Crystal & System & Theory & Shortest indium–carboxyl oxygen bond length [Å] & Longest In–O(carboxyl) bond length [Å] \\
\hline
[In(C$_3$H$_2$O$_4$)$_3$]³⁻ in aqueous solution & octahedral, singlet, ligand bound by 6 carboxyl O; ligand, in any protonation state: malonate & B3LYP-D4/C-PCM with no outer waters & 2.171 & 2.178 \\